Simulation summary

Q: What does rev-vdW-DF2 give for the transfer of one hydrogen atom from CH₃OH* to the surface, leaving CH₃O*, on Ir(211) initially covered with 1.6 Cp rings/nm² (1.82 nm² cell) (remark: this method missed its lab check on clean surfaces' barriers)?
A: The energy barrier for the surface reaction from the adsorbed initial state is 0.50 eV and the activation energy of the reverse reaction from the separately adsorbed products is 1.25 eV.